DFT results

With HSE, we obtain for Ca2GaSbO6 (C2/m) a theoretical E_g^dir of 4.200 eV.
With DFT-LDA, we obtain for rutile GeO2 (P42/mnm) (-2% uniaxial strain along [001]) a theoretical E_g^dir of 1.621 eV. When unstrained GeO2 (rutile, P42/mnm) is measured, the band gap is 4.68 eV.